Simulation summary

* wurtzite beryllia, F_{i}: HSE06 nearest-neighbor F-Be distance (charge state +1) 1.67 Å, nearest-neighbor F-Be distance (charge state -1) 1.58 Å